Task: estimate the PBEsol result for Ru$_{5}$Cr (Amm2).
Answer: average volume per atom 13.0 Å3/atom

Task: estimate the PBEsol result for In$_{2}$ZnPd$_{2}$ (P4/mbm).
Answer: average volume per atom 17.7 Å3/atom

Task: estimate the MACE-MPA-0 (machine-learned potential) result for Zn$_{2}$Ca$_{3}$Si$_{4}$ (C2/m).
Answer: average volume per atom 21.0 Å3/atom

Q: What does r²SCAN give for Ta$_{2}$O$_{3}$ (R$\bar{3}$)?
A: The average volume per atom is 13.7 Å3/atom.